Formula & Space group & System & Theory & Remark & Result & measured \\
\hline
Sr$_{2}$CaPt$_{7}$Al$_{2}$ & R-3m & Cd$_{\mathrm{Al}}$ center, doped with 25% cadmium & BEEF-vdW & - & density of states within about 0.4 eV of the Fermi level 0.444 states/eV per atom & - \\
Mn3P & Cmcm & (001) surface, 6.9 Å film & r2SCAN & not the ground state & mean distance to the nearest neighbour 2.404 Å; distance between the film's outermost nuclei 5.689 Å; shortest distance between two atoms 2.305 Å & - \\
TiIrGa5 & P4/mmm & Si substituting for Ga (11-fold site), 20% Si & r2SCAN & - & lattice constant c 6.406 Å; mean distance from the doped site to its 11 nearest neighbours 2.762 Å; change in volume per atom -1.465 % & - \\
Pd5AuAs & P4/mmm & In substituting for Pd (11-fold site), 1 in 20 & HSE06 & - & density of states within about 0.4 eV of the Fermi level 0.344 states/eV per atom & - \\
Lu$_{6}$IrTe$_{2}$ & P-62m & - & PBEsol & - & volume 24 Å³/atom & - \\
SnPt2SSe5 & Cm & - & rVV10 & - & density of states within about 0.4 eV of the Fermi level 0.158 states/eV per atom & - \\
MgCd3Te2Se2 & Cmm2 & - & r2SCAN & - & hole mass (harmonic mean over directions) 0.302 m_e; shear modulus (Hill average) 14.75 GPa; Young's modulus (Hill average) 39.88 GPa; energy of mixing from MgCd3Te4 and MgCd3Se4 in the P-43m structure 15.49 meV/atom; Poisson's ratio (Hill average) 0.352; longitudinal speed of sound in a polycrystal 3.553 km/s & - \\
SbSeCl & - & sheet & HISS & - & calculated widest gap near the Fermi level 2.103 eV; calculated gap between filled and empty levels 2.103 eV & - \\
RhAsTe & P2$_{1}$/c & (010) facet, thickness t = 9.3 Å & r2SCAN & - & mean distance to the nearest neighbour 2.468 Å; distance between the film's outermost nuclei 7.948 Å; shortest distance between two atoms 2.365 Å & - \\
TaW3S5Se3 & Cm & neutral Se-on-W antisite (site 2 of 3), 24-atom cell & vdW-DF-cx & - & density of states within about 0.4 eV of the Fermi level 0.185 states/eV per atom & - \\
Nb$_{2}$O$_{5}$ & P-1 & - & HISS & - & calculated widest gap near the Fermi level 4.453 eV; calculated gap between filled and empty levels 4.453 eV & Nb2O5 (phase not stated): band gap 3.4 eV (n-type) \\
FePt$_{5}$ & P4/mmm & (110) facet, thickness t = 7.7 Å & MACE-MPA-0 (machine-learned potential) & - & surface energy 2.1 J/m2 & - \\
YScCu2Ga2 & P-3m1 & (11-20) surface, 8.5 Å film & r2SCAN & - & surface energy 1.7 J/m2 & - \\
PbSn$_{2}$SSe$_{2}$ & I4/mmm & neutral V$_{\mathrm{Se}}$ center, relative to the pure elements, supercell of 30 atoms & r2SCAN & doubtful: the cells may differ in a second way, such as a distortion that only some of them made, so their differences needn't come from the stated change & defect formation energy 2.1 eV & - \\
SrPd$_{2}$Si$_{2}$ & - & (100) film, around 8 angstroms thick, outermost palladium swapped out for platinum & r2SCAN & - & work function 3.9 eV & - \\
HgBiAs & P3m1 & - & HSE06 & - & density of states within about 0.4 eV of the Fermi level 0.207 states/eV per atom & - \\
GeCr$_{2}$VSe$_{6}$ & R3 & - & r2SCAN & - & density of states within about 0.4 eV of the Fermi level 0.331 states/eV per atom; spin polarisation near the Fermi level 37.99 %; largest spin moment on one atom 3.049 μB & - \\
Mn$_{5}$Co$_{6}$Si & Immm & (001) facet, thickness t = 5.9 Å & PBEsol & - & mean distance to the nearest neighbour 2.360 Å; distance between the film's outermost nuclei 4.078 Å; shortest distance between two atoms 2.289 Å & - \\
TiPd$_{4}$Al$_{3}$ & R-3m & (11-20) facet, thickness t = 8.7 Å & WC & doubtful: it includes the strain energy of another functional's geometry & surface energy 1.6 J/m2 & - \\
ZrPd$_{2}$Au & I4/mmm & (100) facet, thickness t = 4.0 Å & PBEsol & - & density of states within about 0.2 eV of the Fermi level 1.120 states/eV per atom & - \\
BeAg2SnSe4 & I-42m & Cu_Be defect, 1 in 4 & PBEsol & - & substitution energy 1.0 eV & - \\
barite-type KBF$_{4}$ & - & (100) facet, thickness t = 13.0 Å & HSE06 & - & ionization energy 9.7 eV & - \\
YPd$_{2}$Si & Pnma & (100) facet, thickness t = 7.3 Å & PBEsol & - & calculated band gap 0.0 eV & - \\
BaAg$_{2}$IrF$_{8}$ & P2/m & - & r2SCAN & - & spin polarisation near the Fermi level -53.94 %; largest spin moment on one atom 0.550 μB & - \\